Simulation summary

r²SCAN-D4//ωB97X-D3(BJ) gives the gas-phase dissociative electron attachment e⁻ + HCl → Cl⁻ + H (remark: not checked against measurements) a thermodynamic threshold energy at 0 K of 0.78 eV. CCSD(T)//ωB97X-D3(BJ) gives the NiCl₂⁺ + C₂H₄ + 2e⁻ channel in electron ionization of gas-phase NiCl₂(C₂H₄) (remark: not checked against measurements; a ground state's spin is unsure) a thermodynamic threshold energy at 0 K of 12.21 eV. r²SCAN-D4//ωB97X-D3(BJ) gives the gas-phase dissociative electron attachment e⁻ + Hacnac → CH3NHC(CH3)CHCO⁻ + CH3 (parent molecule: 4-methylamino-3-penten-2-one) (remark: not checked against measurements; a ground state's spin is unsure) a thermodynamic threshold energy at 0 K of 3.53 eV. ωB97M-V//ωB97X-D3(BJ) gives the gas-phase EI fragmentation pathway GeFBr₂ + e⁻ → GeFBr + Br⁺ + 2e⁻ (remark: not checked against measurements) a thermodynamic threshold energy at 0 K of 12.91 eV.